DFT results

- AgLi2HF2 (space group P-3m1), biaxially strained by +1.5% in the (0001) plane: DFT (PBEsol) strain energy Es 1.043 meV/atom, average in-plane stress (σxx + σyy)/2 (tensile > 0) 1.649 GPa
- ZrHf2S4Se2, 2D sheet, uniaxially strained by +0.8% along a shortest lattice vector: DFT (PBEsol) strain energy Es 0.549 meV/atom, in-plane uniaxial stress (+ tensile, − compressive) 0.599 N/m